{"compound": "monoclinic hafnia", "system": "Co in an interstitial position, spin magnetic moments of 2 and 1 μB in charge states +1 and 0, respectively, metastable in charge state 0", "method": "r²SCAN", "mass-weighted displacement ΔQ between the charge states (+1/0) [amu^½ Å]": 4.31, "largest displacement of an atom between the charge states (+1/0) [Å]": 0.42}
{"compound": "silicon", "system": "Sn on a lattice site adjacent to a lattice vacancy, total magnetic moment 1 μB for q = -1 and 0 μB for q = -2", "method": "HISS", "remark": "it has rearranged away from the named sites", "mass-weighted displacement ΔQ between the charge states (-1/-2) [amu^½ Å]": 0.85, "largest displacement of an atom between the charge states (-1/-2) [Å]": 0.05}
{"compound": "gallium nitride", "system": "Mn substituting for Ga, total magnetic moment 2 μB for q = +2 and 3 μB for q = +1", "method": "HISS", "mass-weighted displacement ΔQ between the charge states (+2/+1) [amu^½ Å]": 1.38, "largest displacement of an atom between the charge states (+2/+1) [Å]": 0.16}
{"compound": "m-zirconium dioxide", "system": "W substituting for Zr, total magnetic moment 0 μB for q = +2 and 1 μB for q = +1", "method": "r²SCAN", "mass-weighted displacement ΔQ between the charge states (+2/+1) [amu^½ Å]": 1.31, "largest displacement of an atom between the charge states (+2/+1) [Å]": 0.12}
{"compound": "HZO", "space_group": "Pc, monoclinic", "system": "Pt substituting for Hf, spin magnetic moments of 1 and 0 μB in charge states -1 and -2, respectively, metastable in charge state -2", "method": "r²SCAN", "mass-weighted displacement ΔQ between the charge states (-1/-2) [amu^½ Å]": 3.92, "largest displacement of an atom between the charge states (-1/-2) [Å]": 0.60}
{"compound": "sinoite (disilicon dinitride oxide)", "system": "O vacancy, total magnetic moment 1 μB for q = +1 and 0 μB for q = 0", "method": "HISS", "remark": "one charge is never the lowest (negative U)", "mass-weighted displacement ΔQ between the charge states (+1/0) [amu^½ Å]": 3.06, "largest displacement of an atom between the charge states (+1/0) [Å]": 0.35}
{"compound": "beta-Si3N4", "space_group": "P63/m", "system": "Rh on Si's site, net spin 0 μB at charge +1 and 1 μB at charge 0", "method": "r²SCAN", "mass-weighted displacement ΔQ between the charge states (+1/0) [amu^½ Å]": 1.44, "largest displacement of an atom between the charge states (+1/0) [Å]": 0.11}
{"compound": "4H-silicon carbide", "system": "Pt in an interstitial position, total magnetic moment 1 μB for q = +1 and 0 μB for q = 0", "method": "r²SCAN", "mass-weighted displacement ΔQ between the charge states (+1/0) [amu^½ Å]": 1.74, "largest displacement of an atom between the charge states (+1/0) [Å]": 0.14}
{"compound": "β-Ga2O3", "space_group": "C2/m", "system": "vacancy of O, on the O site with 4 Ga neighbours at a mean 2.01 Å, net spin 0 μB at charge +2 and 1 μB at charge +1, in a metastable form at charge +1", "method": "HISS", "remark": "one charge is never the lowest (negative U)", "mass-weighted displacement ΔQ between the charge states (+2/+1) [amu^½ Å]": 3.06, "largest displacement of an atom between the charge states (+2/+1) [Å]": 0.19}
{"compound": "germanium", "system": "Pt on a lattice site, total magnetic moment 0 μB for q = 0 and 1 μB for q = -1", "method": "r²SCAN", "remark": "the spin is unsure", "mass-weighted displacement ΔQ between the charge states (0/-1) [amu^½ Å]": 3.07, "largest displacement of an atom between the charge states (0/-1) [Å]": 0.11}
{"compound": "near-interfacial oxygen vacancy in the SiO₂/Si(111) system", "system": "5.6 Å deep in the a-SiO₂ layer measured from interface 2, bonded to 2 Si", "method": "HSE", "remark": "one site in one model; one charge is only metastable; this method missed its lab check", "mass-weighted displacement ΔQ between the charge states (+2/+1) [amu^½ Å]": 4.4}
{"compound": "H interstitial near the amorphous HfO₂/amorphous Al₂O₃ interface", "system": "depth of 1.9 Å in amorphous Al₂O₃ from interface 2, 1 O neighbor(s) in charge state +1, 2 Hf neighbor(s) in charge state -1", "method": "HSE", "remark": "one site in one model; its depth differs with its charge; this method missed its lab check; includes rebonding", "mass-weighted displacement ΔQ between the charge states (+1/-1) [amu^½ Å]": 12.0}